First-principles data

ordered Ge$_{0.5}$Si$_{0.5}$O$_2$ (Cmmm, orthorhombic), -1.2% uniaxial strain parallel to [001] by PBEsol → ε$_s$ 12.3
ordered Cs$_{0.5}$Rb$_{0.5}$I (P$\bar{3}$m1, trigonal) by PBEsol → ε$_s$ 5.5